First-principles data

When the reaction Mo(PhMe)2(g) + 7 N2H4(g) → Mo(s) + 14 HCN(g) + 15 H2(g) is calculated with RPBE//rev-vdW-DF2 (remark: this method missed its lab check, putting depositions too far uphill), the ΔE$_{elec}$ of reaction is 13.51 eV, the ΔG$_{rxn}$ (200 °C, each gas at 1 bar) is -5.00 eV, the ΔG$_{rxn}$ (300 °C, each gas at 1 bar) is -7.98 eV and the ΔG$_{rxn}$ (400 °C, each gas at 1 bar) is -11.01 eV.
When IrF$_6$(g) + 3/2 N$_2$H$_4$(g) → Ir(s) + 3/2 N$_2$(g) + 6 HF(g) is calculated with r²SCAN+rVV10//rev-vdW-DF2 (remark: this method missed its lab check, putting depositions too far uphill), the ΔE$_{elec}$ of reaction is -5.99 eV, the ΔG$_{rxn}$ (200 °C, each gas at 1 bar) is -9.70 eV, the ΔG$_{rxn}$ (300 °C, each gas at 1 bar) is -10.40 eV and the ΔG$_{rxn}$ (400 °C, each gas at 1 bar) is -11.10 eV.
When the reaction Ru(tmm)(CO)3(g) + 4 HCOOH(g) → Ru(s) + 11 CO(g) + 7 H2(g) (tmm: trimethylenemethane) is calculated with r²SCAN+rVV10//rev-vdW-DF2 (remark: this method missed its lab check, putting depositions too far uphill), the ΔE$_{elec}$ of reaction is 13.22 eV, the ΔG$_{rxn}$ (200 °C, each gas at 1 bar) is 2.66 eV, the ΔG$_{rxn}$ (300 °C, each gas at 1 bar) is 0.86 eV and the ΔG$_{rxn}$ (400 °C, each gas at 1 bar) is -0.94 eV.
We ran RPBE//rev-vdW-DF2 on the reaction Mo((CH3)3CN)2(N(CH3)2)2(g) + 8 SiHCl3(g) → MoSi2(s) + 6 SiCl4(g) + 2 CH3C(CH2)CH3(g) + 2 CH3NCH2(g) + 6 H2(g) + N2(g) (remark: this method missed its lab check, putting depositions too far uphill) and found that its ΔE$_{elec}$ of reaction is 1.84 eV, its ΔG$_{rxn}$ (200 °C, each gas at 1 bar) is -3.68 eV, its ΔG$_{rxn}$ (300 °C, each gas at 1 bar) is -4.64 eV and its ΔG$_{rxn}$ (400 °C, each gas at 1 bar) is -5.60 eV.
We ran RPBE//rev-vdW-DF2 on the reaction Rh(EtCp)(cod)(g) + 9/2 CH3CH(CH3)OH(g) → Rh(s) + 9/2 CH3C(CH3)O(g) + 15/2 C2H4(g) (cod: 1,5-cyclooctadiene) (remark: this method missed its lab check, putting depositions too far uphill) and found that its ΔE$_{elec}$ of reaction is 3.49 eV, its ΔG$_{rxn}$ (200 °C, each gas at 1 bar) is -3.08 eV, its ΔG$_{rxn}$ (300 °C, each gas at 1 bar) is -4.29 eV and its ΔG$_{rxn}$ (400 °C, each gas at 1 bar) is -5.48 eV.
We ran optB88-vdW//rev-vdW-DF2 on the reaction 3/4 TiSi2(s) + SiHCl3(g) → 5/2 Si(s) + 3/4 TiCl4(g) + 1/2 H2(g) (remark: this method missed its lab check, putting depositions too far uphill) and found that its ΔE$_{elec}$ of reaction is -0.52 eV, its ΔG$_{rxn}$ (200 °C, each gas at 1 bar) is -0.65 eV, its ΔG$_{rxn}$ (300 °C, each gas at 1 bar) is -0.67 eV and its ΔG$_{rxn}$ (400 °C, each gas at 1 bar) is -0.70 eV.
We ran rev-vdW-DF2 on the reaction 4 AlH3(N(CH3)3)(g) + NiCp(NO)(g) → NiAl3(s) + AlCp(g) + 4 N(CH3)3(g) + 7/2 H2(g) + NH3(g) + H2O(g) (remark: this method missed its lab check, putting depositions too far uphill) and found that its ΔE$_{elec}$ of reaction is -4.06 eV, its ΔG$_{rxn}$ (200 °C, each gas at 1 bar) is -7.14 eV, its ΔG$_{rxn}$ (300 °C, each gas at 1 bar) is -7.82 eV and its ΔG$_{rxn}$ (400 °C, each gas at 1 bar) is -8.49 eV.
When the reaction Ti(N(CH3)2)3Cp(g) + 2 SiH3CH3(g) → TiSi2(s) + 7/5 CpH(g) + 3 CH3NCH2(g) + 29/5 H2(g) is calculated with RPBE//rev-vdW-DF2 (remark: this method missed its lab check, putting depositions too far uphill), the ΔE$_{elec}$ of reaction is 5.02 eV, the ΔG$_{rxn}$ (200 °C, each gas at 1 bar) is -0.30 eV, the ΔG$_{rxn}$ (300 °C, each gas at 1 bar) is -1.22 eV and the ΔG$_{rxn}$ (400 °C, each gas at 1 bar) is -2.14 eV.
We ran rev-vdW-DF2 on the reaction 3 Rh(C2H4)2Cp(g) + 2 Si2H6(g) → Rh3Si4(s) + 3 CpH(g) + 6 C2H4(g) + 9/2 H2(g) (remark: this method missed its lab check, putting depositions too far uphill) and found that its ΔE$_{elec}$ of reaction is -4.93 eV, its ΔG$_{rxn}$ (200 °C, each gas at 1 bar) is -10.57 eV, its ΔG$_{rxn}$ (300 °C, each gas at 1 bar) is -11.67 eV and its ΔG$_{rxn}$ (400 °C, each gas at 1 bar) is -12.76 eV.
When the reaction TiCpCl3(g) + 3/2 [AlI3]2(g) + 9/2 H2(g) → TiAl(s) + AlCp(g) + AlCl3(g) + 9 HI(g) is calculated with optB88-vdW//rev-vdW-DF2 (remark: this method missed its lab check, putting depositions too far uphill), the ΔE$_{elec}$ of reaction is 11.98 eV, the ΔG$_{rxn}$ (200 °C, each gas at 1 bar) is 8.69 eV, the ΔG$_{rxn}$ (300 °C, each gas at 1 bar) is 8.09 eV and the ΔG$_{rxn}$ (400 °C, each gas at 1 bar) is 7.50 eV.
We ran optB88-vdW//rev-vdW-DF2 on the reaction WOCl4(g) + 4 SiH3N(CH3)2(g) → WSi2(s) + 3 CH3NCH2(g) + 2 SiCl2(g) + HCN(g) + CO(g) + 10 H2(g) (remark: this method missed its lab check, putting depositions too far uphill) and found that its ΔE$_{elec}$ of reaction is 8.85 eV, its ΔG$_{rxn}$ (200 °C, each gas at 1 bar) is -0.01 eV, its ΔG$_{rxn}$ (300 °C, each gas at 1 bar) is -1.55 eV and its ΔG$_{rxn}$ (400 °C, each gas at 1 bar) is -3.09 eV.
When the reaction of 1 mol of NbF$_5$ gas with 5/3 mol of SiH$_3$CH$_3$ gas yielding 1 mol of solid Nb, 5/3 mol of SiF$_3$CH$_3$ gas and 5/2 mol of H$_2$ gas is calculated with r²SCAN+rVV10//rev-vdW-DF2 (remark: this method missed its lab check, putting depositions too far uphill), the ΔE$_{elec}$ of reaction is -2.31 eV, the ΔG$_{rxn}$ (200 °C, each gas at 1 bar) is -3.00 eV, the ΔG$_{rxn}$ (300 °C, each gas at 1 bar) is -3.13 eV and the ΔG$_{rxn}$ (400 °C, each gas at 1 bar) is -3.27 eV.